[DFT-r2SCAN] WCuNi6 [P4/mmm]: cell volume per atom = 11.1 Å³ per atom
[HSE06+D3] tetragonal carbon disulfide [P4_2/mnm], under an applied pressure of 2 GPa: theoretical minimum direct energy gap = 3.521 eV
[MACE-MPA-0 (machine-learned potential)] hexagonal PtNi3Si2 [P-6m2]: E_form = -0.44 eV atom⁻¹
[DFT-r2SCAN] MgAl2TiO6 [P-3m1]: crystallographic density Dx = 3.410 g/cc, average nearest-neighbor distance = 1.839 angstrom, unit-cell parameter a = 2.998 angstrom, unit-cell edge length c = 13.89 angstrom, average of the 6 shortest interatomic distances from the Ti site = 1.973 angstrom
[DFT-r2SCAN] tetragonal Au9InSn2 [P4/mmm]: cell volume per atom = 18.8 Å³ per atom
[DFT-r2SCAN] IrCo8 [I4/mmm]: mean density of states in a window of roughly ±0.2 eV centred on EF = 0.721 states/eV per atom, spin polarisation in the vicinity of the Fermi level = -61.59 %, max. atomic spin moment ms = 1.993 μB
[DFT-PBEsol] tetragonal Ti2Co3Al [P4/mmm], (001) biaxial strain, ε = -2.25% (remark: doubtful): magnetic moment = 0.15 μ_B/atom
[DFT-PBEsol] trigonal Mg4Ta2O9 [P3]: mean density of states in a window of roughly ±0.4 eV centred on EF = 0.385 states/eV per atom, total energy with respect to the P-3c1 configuration with 50% unlike-atom pairs = 293.0 meV per atom
[DFT-PBEsol] orthorhombic Pd7Cu [Fmmm] (remark: without LO-TO splitting): highest Γ-point phonon frequency = 234 1/cm
[r2SCAN+rVV10] trigonal Hf2TiV2Se10 [P-3m1]: mean density of states in a window of roughly ±0.4 eV centred on EF = 0.379 states/eV per atom, spin polarisation in the vicinity of the Fermi level = 60.93 %, max. atomic spin moment ms = 1.460 μB
[SevenNet-0 (machine-learned potential)] HfCuSn [Pnma]: E_form = -0.27 eV atom⁻¹
[DFT-r2SCAN] CO2 [Fm-3m]: crystallographic density Dx = 3.296 g/cc, average nearest-neighbor distance = 1.931 angstrom, unit-cell parameter a = 4.460 angstrom, shortest interatomic distance involving C = 1.931 angstrom [experimental value: CO2 (solid, Pa-3): density 1.56 g/cm³ (solid)]
[Stillinger-Weber (force field)] Hg2Zn3S2Te3 [R3m], -3% uniaxial strain along [1-100]: strain-induced change in total energy = 5.259 meV per atom, axial stress under uniaxial loading (tensile positive) = -2.133 GPa
[DFT (LDA)] cubic Mn2CoPb [F-43m], at the lattice parameters of Mn2CoGe (remark: doubtful): mean density of states in a window of roughly ±0.2 eV centred on EF = 1.267 states/eV per atom, mean carrier speed at the Fermi energy = 1.042 10⁵ m/s, spin polarisation in the vicinity of the Fermi level = 66.96 %, max. atomic spin moment ms = 2.796 μB
[evGW@r2SCAN] monoclinic Pb2SrCaS4 [P2/m]: theoretical band gap = 2.79 eV
[DFT-r2SCAN] orthorhombic PtSi4 [Ccce], under an applied pressure of 2.5 GPa: theoretical band gap = 0.00 eV